Simulation summary

[LDA] MnFeInGa (Pmmm): density of states within about 0.4 eV of the Fermi energy = 0.870 states/eV per atom, spin polarization near E_F = -52.40 %, maximum local spin moment = 2.544 μB
[optPBE-vdW] Nb3CO2 (Amm2): density of states within about 0.4 eV of the Fermi energy = 0.432 states/eV per atom
[r²SCAN] SrCaPt3Zn (R3m): density of states within about 0.4 eV of the Fermi energy = 0.333 states/eV per atom, highest Gamma-point phonon wavenumber of the calculated cell = 218.4 cm⁻¹, ΔE_mix vs. R-3m Ca2Pt3Zn and R-3m Sr2Pt3Zn = 8.260 meV/atom
[MS0] CuNi3 (Fmmm): density of states within about 0.4 eV of the Fermi energy = 0.745 states/eV per atom, spin polarization near E_F = -58.59 %, maximum local spin moment = 0.780 μB
[r2SCAN+rVV10] Mg9InGa2 (P4/mmm): density of states within about 0.4 eV of the Fermi energy = 0.373 states/eV per atom
[optB88-vdW] Mg3Y6Cu2Ni (Cmmm), (010) biaxial strain, ε = +0.5%: density of states within about 0.4 eV of the Fermi energy = 0.862 states/eV per atom
[WC] RbTaF3 (Pm-3m) (remark: doubtful: a missing or small moment may come from starting with too little spin, or none): density of states within about 0.4 eV of the Fermi energy = 0.944 states/eV per atom
[r2SCAN-L] W2ReS5Te (Cm): density of states within about 0.4 eV of the Fermi energy = 0.332 states/eV per atom
[PBEsol] InSnBi (Cm): density of states within about 0.4 eV of the Fermi energy = 0.535 states/eV per atom
[r2SCAN+rVV10] NiAl2 (Pnnm), cell parameters taken from NiSi2: density of states within about 0.4 eV of the Fermi energy = 0.457 states/eV per atom
[TM] Pt2CuAl3 (P4/mmm): density of states within about 0.4 eV of the Fermi energy = 0.289 states/eV per atom
[LDA] Mn2FeNi (Pmm2): density of states within about 0.4 eV of the Fermi energy = 1.240 states/eV per atom